DFT results

ordered Si₀.₆₂₅Ge₀.₃₇₅ (P1) | HSE06 hybrid DFT | volume per atom 19.1 Å^3/atom
GaAl₃N₃As (Amm2) | r2SCAN meta-GGA | volume per atom 13.2 Å^3/atom
LaRhGe₃ (I4mm) | optB88-vdW | volume per atom 20.9 Å^3/atom
Ti₃N (R3̄c) | GGA-PBEsol | volume per atom 13.4 Å^3/atom
MgZn2In2Se6 (P1) | GGA-PBEsol | volume per atom 25.8 Å^3/atom
LiHgBr₃ (C2/m), +0.5% (001) biaxial strain | PBEsol+D3(BJ) | volume per atom 26.3 Å^3/atom
Ti₂GeN (P6₃/mmc) | SevenNet-l3i5 (machine-learned potential) | volume per atom 12.9 Å^3/atom
AgCoSeS (Cm) | GGA-PBEsol | volume per atom 17.9 Å^3/atom
ordered Hf₀.₇₅Zr₀.₂₅GeSb (I4mm) | HSE06 hybrid DFT | volume per atom 20.7 Å^3/atom
V2SiMoC4 (P3m1) | r2SCAN meta-GGA | volume per atom 11.5 Å^3/atom
ordered Ba₀.₅Sr₀.₅AlGaO₄ (P3̄) | r2SCAN+D4 | volume per atom 13.9 Å^3/atom
SrZnSb (C2/m) | DFT-LDA | volume per atom 27.2 Å^3/atom
Ca₃MgAg₂ (P4/mmm) | r2SCAN+SOC | volume per atom 27.1 Å^3/atom
WMoAgAl₉ (P312) | GGA-PBEsol | volume per atom 15.3 Å^3/atom
Ca3Cd2P4 (C2/m) | GGA-PBEsol | volume per atom 21.5 Å^3/atom
ordered Rb₀.₂₅K₀.₅Na₀.₂₅Br (P2/m), -1.5% (001) biaxial strain | optPBE-vdW | volume per atom 35.2 Å^3/atom